* SrYAu2Zn2 in P-3m1, (11-20) face, 4.5 Å slab: HSEsol calculated bandgap 0.00 eV
* Pb4Cd2Sn2AsTe7 in P1, closely spaced impurity pair: TM (remark: doubtful: it includes the strain energy of another functional's geometry) pair interaction energy E_int (negative values indicate attraction) 0.084 eV